Computed values

At the PET-OMat-S (machine-learned potential) level, PdCoAuIn (space group Pmmm) shows a B0 of 122 GPa.
At the PET-OMat-S (machine-learned potential) level, intermetallic Ni₂AgCu₄ (space group Imm2) shows a B0 of 148 GPa.